## Cr3N (space group P-6m2)
DFT-r2SCAN results
remark: doubtful
lowest q = 0 optical phonon frequency ν_opt (minus sign if imaginary): 76.69 cm-1